## TlBi2 (space group P6/mmm), crystal structure from r2SCAN
r2SCAN + Boltzmann transport with a constant mean free path results
remark: this method missed its lab check; without dispersion, so weakly bound layers or chains may lie too far apart; the lattice has imaginary phonons at 295 K in one or more functionals
apparent charge-carrier density from the modulus of the mean Hall constant at 295 K: 3.02 ×10²² cm⁻³
Hall mobility per nanometre of carrier mean free path (T = 295 K): 1.96 cm² V⁻¹ s⁻¹

## the reaction CF2C(O)CHC(CF3)O* → CF2C(O)CHC(CF2)O* + F* on Cu(111)
harmonic transition-state theory on RPBE//rev-vdW-DF2 results
lg(k_fwd/s⁻¹) at 200 °C: 1.9
lg(k_fwd/s⁻¹) at 300 °C: 3.9
lg(k_fwd/s⁻¹) at 400 °C: 5.3
log₁₀(k_−1/s⁻¹), reverse step, per site with θ = 1 for each reacting adsorbate, T = 300 °C: 9.7

## the gas-phase dissociation WF6(NHMe2)⁻ (in loosely held pieces) → WF5(NHMe2) + F⁻
ωB97M-V//ωB97X-D3(BJ) results
remark: not checked against measurements
0 K dissociation energy: 3.25 eV

## clean W(110) vs. amorphous SiO2 with 4.1 OH/nm², initial uptake of tris(dimethylamino)silane after the inhibitor (dimethylamino)trimethylsilane (100 Pa; a layer with a one-molecule gap in each cell wherever it stays), precursor partial pressure 10 Pa
transition-state theory on r2SCAN+rVV10 (no better than guessing on published processes) results
remark: this method missed its lab check on sticking probabilities; first steps on ideal surfaces, not a film's selectivity; one patch of a glass that a learned potential made; the slab has a lower form; this approach missed its lab check on selectivity; uptake on SiO2 is rough; uptake on W(110) is rough
lg of the substrate-to-substrate uptake rate ratio, W(110) divided by SiO2, T = 150 °C: 11.1
lg of the substrate-to-substrate uptake rate ratio, W(110) divided by SiO2, T = 250 °C: 10.4

## the gas-phase reaction Sc(iBu)3 → Sc(iBu)2 + iBu
PBE0-D3(BJ) results
Sc-C bond length to the leaving ligand in the reactant: 2.188 Å
total bond order to the leaving ligand (Wiberg-Mayer analysis): 0.70
relaxed force constant of the breaking bond: 160 N/m
Bader charge of the leaving ligand in the reactant: -0.61 e
D_e to unrelaxed fragments: 334 kJ/mol

## organosilica glass (SiCOH) with Si:CH3 = 3:1 (model composition Si30C10O55H30), one Cl2 molecule, at the minimum-energy site of one simulation cell, centre 2.6 Å from the closest atom of the guest-free glass, closest contact Cl···H = 2.91 Å
r2SCAN on r2SCAN+rVV10 geometries results
remark: not checked against measurements; the glass is a bond-switching model
solution energy E_sol (gas-phase reference, negative = bound): -0.18 eV

## reaction TiI4* + SiCl3* → TiI3* + SiCl3I* on Si-terminated C49-TiSi2(021) (axes a < c < b)
harmonic transition-state theory on rev-vdW-DF2 results
remark: this method missed its lab check on barriers; the surface itself rearranges; close to its periodic image, so may depend on the cell's size; further bonds break past the saddle
log10 of the forward rate coefficient in s⁻¹ per surface site at 200 °C, for unit coverages of the reactants: 2.8
log10 of the forward rate coefficient in s⁻¹ per surface site at 300 °C, for unit coverages of the reactants: 4.5
log10 of the forward rate coefficient in s⁻¹ per surface site at 400 °C, for unit coverages of the reactants: 5.8

## bare (110) face of tungsten, H2 adsorbed on a full inhibitor layer of acetic acid (bound by AcOH → C2H3O2* + ½ H2; 7.4 per nm²), 1.48 nm² periodic slab model
RPBE//r2SCAN+rVV10 results
remark: r2SCAN+rVV10 missed its lab check on layers' densities and losses
E_ads of the molecule (negative = bound): 0.02 eV

## amorphous-phase In2O3, In atom (bonded to 5 O at 2.09 to 2.22 Å), no defects, quench #1
r2SCAN with semicore states results
remark: such values missed their lab check, which had only other elements; a learned potential made the glass
quadrupole coupling constant C_Q of ¹¹⁵In: 220 MHz

## w-Zn0.67Mg0.33O:Be with Be at 8.33% of cation sites, zero stress, one Zn28Mg16Be4O48 special quasirandom structure (SQS), single-domain
r2SCAN+rVV10 results
remark: this method missed its lab check
d33: 14.5 pm/V
d31: -6.6 pm/V
d15: -9.6 pm/V
d33,f with in-plane substrate clamping, along c: 7.29 pm/V

## CsCl-type NiAl(110) / Si-terminated fluorite NiSi2(111) junction, written bottom/top, 12:11 surface unit cells matched, mismatch strain up to 1.8%, each crystal twisted by 6° from the previous one (close-packed rows)
PBEsol + Landauer transport results
remark: the same calculation in r2SCAN missed its lab check on sharp joins of pure metals; an idealized interface
resistance-area product: 3.16 fΩ m²
average electron backscattering probability at the interface for incidence from the lower NiAl: 78.4 %
mean reflection probability, electrons incident from upper NiSi2: 62.7 %
area-normalized Landauer conductance: 0.2234 ×10¹⁵ S/m²

## (103) NbAl3 surface (space group I4/mmm), outer planes as cut: Al/Nb/Al/Al at depths of 0.0/0.6/1.2/1.7 Å, axes: 3.8 × 3.8 × 8.6 Å
RPBE//rev-vdW-DF2 results
remark: not checked against measurements
WF: 4.19 eV

## gaseous ZrCl2(OEt), name: dichloro(ethoxo)zirconium
PBE0-D3(BJ)//ωB97X-D3(BJ) results
remark: not checked against measurements
VIE: 7.29 eV
adiabatic IE: 7.02 eV
VEA: 0.72 eV
electron affinity (adiabatic): 0.79 eV
vertical electron detachment energy of the anion: 0.85 eV

## quartz (SiO2) (space group P3_221), interstitial Cu, charge +2, spin 1/2, about C1 symmetry, nucleus: O with 2 Si at 1.68 to 1.69 Å and 1 Cu at 1.89 Å, 1.89 Å from the atom with the most spin, mean of 2 alike
DFT-HSE06 results
¹⁷O principal hyperfine coupling constant (smallest in magnitude): -18.5 MHz
¹⁷O principal hyperfine coupling constant (middle by magnitude): -18.6 MHz
oxygen-17 hyperfine interaction tensor eigenvalue farthest from zero: -51.0 MHz
core spin-polarisation contribution to A_iso(¹⁷O): 7.63 MHz

## C2 adsorbed on Ni/Si-terminated NiSi(010) (axes b < a < c)
r2SCAN+rVV10//rev-vdW-DF2 results
remark: the same calculation in rev-vdW-DF2 missed its lab check; the surface itself rearranges
formation energy (reference species: CH4(g), H2(g)): 3.81 eV

## amorphous phase of In-Ga-Zn-O with 3:1:2 cation stoichiometry, Ga atom (bonded to 5 O; 3.89 Å from the defect) at interstitial H (charge -1; as H on metal; nearest metals Ga at 1.8 Å, In at 1.8 Å, Zn at 2.9 Å, In at 3.0 Å and In at 3.3 Å)
HSE06 on r2SCAN geometries results
remark: such values missed their lab check; a learned potential made the glass; usually not the lowest form at this charge
nuclear quadrupole coupling constant C_Q of ⁷¹Ga: 4.1 MHz

## Ti3/H-Si(111), with one H on every top Si atom, lowest-energy structure found, surface reactions included
r2SCAN+rVV10 results
remark: it reacts with the surface, and a lower structure may well be missing
min. d(Ti–Ti), intracluster: 2.44 Å
shortest bond length to surface H: 1.88 Å
total Bader charge of the cluster: 3.49 e
m_s of the cluster (Hirshfeld, net): 1.8 μ_B
cluster adhesion energy referenced to the unrelaxed gas-phase cluster in its supported shape (positive means bound): 8.27 eV

## Mn at the Σ7 (21-30)[0001] symmetric tilt grain boundary in hcp Ru, solute coverage of 1.64 nm⁻²
RPBE results
remark: the same calculation in r2SCAN missed its lab check
segregation energy at the most favorable segregation site, referenced to the lowest-energy bulk Ru site (negative means segregation is favorable): -0.43 eV

## monoclinic ZrO2 (space group P2_1/c), interstitial Au
G0W0 from r2SCAN + r2SCAN relaxation energies results
remark: a lower state may be missing; spin-orbit coupling matters here, and is left out; less sure for a partly filled d or f shell; the carriers may be the host's own; the host's gap may be too narrow; not converged with the cell's size; not checked against measurements
ε(+/-) − E_v: 3.69 eV

## reaction Cu(Cp)* → Cu(cyclo[CCHCHCHCH])* + H* on Al-terminated θ-CuAl2(001)
rev-vdW-DF2 results
C-H bond length in the transition state (breaking bond): 1.66 Å
absolute value of the transition-state imaginary frequency, frozen slab: 1017 cm^-1
net Bader charge of the adsorbate at the transition state: -2.43 e
ΔZPE‡ (forward): -0.23 eV

## amorphous phase of In-Ga-Zn-O with 2:2:1 cation stoichiometry, In atom (bonded to 7 O; to 6 O without the defect; 2.81 Å from the defect) at interstitial H (charge -1; as a hydroxyl; nearest metals Zn at 2.4 Å, In at 2.7 Å, In at 2.8 Å, Ga at 2.9 Å and In at 3.1 Å)
LAK on r2SCAN geometries results
remark: such values missed their lab check, which had only other elements; a learned potential made the glass; metals trap two of the electrons, and in HSE06 such forms are almost never as stable as charge +1
quadrupole coupling constant C_Q of ¹¹⁵In: 157 MHz

## amorphous phase of In-Ga-Zn-O with 1:2:1 cation stoichiometry, O atom (neighbours Ga at 1.83 Å (which has 4 O), Zn at 1.95 Å (4 O), Zn at 1.97 Å (4 O); 2.98 Å from the defect) at an O vacancy holding one H (charge -1; as H on metal; the missing O was bonded to 1 In, 1 Ga and 1 Zn; nearest metals Ga at 1.7 Å, In at 2.1 Å, Zn at 2.5 Å, Ga at 2.9 Å and Ga at 3.1 Å)
DFT-r2SCAN results
remark: not checked against measurements; a learned potential made the glass; it may ionize in a larger cell; metals trap two of the electrons, and in HSE06 such forms are almost never as stable as charge +1; without the cell's charged background, about 0.2 eV higher per unit of positive charge; with the core hole its sign may differ
initial-state ΔBE(O 1s) vs. the O mean in the defect-free film: 0.05 eV
initial-state chemical shift of the O 1s XPS binding energy from the same atom's defect-free value: 0.27 eV

## a-TiO2 surface (4.1 OH·nm⁻²) after conversion of Mo(CO)6 to Mo(CO)5* with CO evolution, H2 adsorbed, 1.46 nm² periodic slab model
r2SCAN+rVV10 results
remark: not checked against measurements; one patch of a glass that a learned potential made
E_ads of the molecule (negative = bound): -0.08 eV

## breaking of the silicon-silicon bond in Si(SiH3)2(OH)-SiH3 (a molecular model of silicon) by liquid water, no further explicit waters, etchant at 1 mol/L, direct path with no adduct
r2SCAN-D4/SMD//B3LYP-D4 results
remark: this method missed its lab check; the change with temperature is unreliable
log10 of the Eyring rate constant per bond (s⁻¹) in pure water at 80 °C: -10.0
log10 of the Eyring rate constant per bond (s⁻¹) in pure water at 160 °C: -6.6